{"compound": "H at an interstitial site in a-InGaZnO₄", "system": "S1 (168-atom structural model)", "method": "HSE06 (relaxed in HSE06) + transition-state theory with r2SCAN prefactors", "remark": "a learned potential made the glass; the activation energy is too high, to judge by measurements; the highest saddle's energy is only estimated", "activation energy of the defect's diffusivity (charge +1, 100 to 400 °C) [eV]": 1.35, "log10 of the diffusivity's Arrhenius prefactor in cm²/s (charge +1, 100 to 400 °C)": -0.1}